Ta$_6$GeSi (Pm$\bar{3}$, no. 200), substitutional In on the Si site (In$_{Si}$), 1 out of 4 / LAK (remark: doubtful: it includes the strain energy of another functional's geometry) / substitution energy 1.2 eV
Ga$_3$AlN$_3$P (P3m1, no. 156), substitutional C on the N site (C$_{N}$) (next to 1 Al and 3 Ga), 1 out of 12 / DFT (PBEsol) / substitution energy 2.0 eV